gas-phase dissociation TaCl5(NHMe2) → TaCl5 + HNMe2 by r2SCAN-D4//ωB97X-D3(BJ) (remark: not checked against measurements) → BDE(0 K) 1.27 eV
TS1 for Si-N cleavage of Si(NH2)3-N(CH3)2 (SiCN cluster model) by aqueous F⁻, 3 further explicit waters, etchant at 1 mol/L, associative path; at this point: Si-F forms by ωB97M-V/SMD//B3LYP-D4 → Wiberg index of the scissile Si–N bond to the leaving group 0.66, q_IAO(central Si) 1.70 e, q_IAO(leaving N) -0.67 e, bond order (Wiberg) of the nascent Si–F bond 0.16